Calculated properties

Compound  System  Method  Sn 5p share of the extra electron's orbital in the relaxed anion [%]  O 2p share of the extra electron's orbital in the relaxed anion [%]  Sn 5s share of the extra electron's orbital in the relaxed anion [%]  C 2p share of the extra electron's orbital in the relaxed anion [%]  Root-mean-square radius of the extra electron's orbital in the relaxed anion [Å]
gaseous SnMe(OMe)3  name: trimethoxo(methyl)tin  ωB97M-V//ωB97X-D3(BJ)  33  27  24  6  2.0